DFT results

- the aqueous cleavage of the Si-O bond of Si(OSiH3)2(OCH3)-OSiH3 (a cluster model of SiO2) by OH⁻, 3 further explicit waters, etchant at 1 mol/L, associative path: ωB97M-V/SMD//B3LYP-D4 (remark: this method missed its lab check) ΔG‡ component at 25 °C from the electronic energy in vacuum -90.0 kJ mol⁻¹, continuum solvation contribution to the Gibbs energy of activation at 25 °C 63.5 kJ mol⁻¹, vibrational zero-point term in the activation Gibbs energy at T = 25 °C 15.0 kJ mol⁻¹, thermal enthalpy component of the free energy barrier at 25 °C -5.3 kJ mol⁻¹, entropy correction (-TΔS) to the Gibbs activation energy at 25 °C 69.4 kJ mol⁻¹